Computed values

amorphous InGaZnO4 (cooled at 3 K/ps), O atom (bonded to 2 In, 1 Ga and 1 Zn; 3.86 Å from the defect) at interstitial H (charge -1; as a hydroxyl; nearest metals Zn at 2.2 Å, In at 2.6 Å, Ga at 2.6 Å, In at 2.7 Å and In at 2.8 Å) by LAK on r2SCAN geometries (remark: such values missed their lab check; a learned potential made the glass; metals trap two of the electrons, and in HSE06 such forms are almost never as stable as charge +1; includes a lasting rearrangement of the glass) => NQCC C_Q for ¹⁷O -2.62 MHz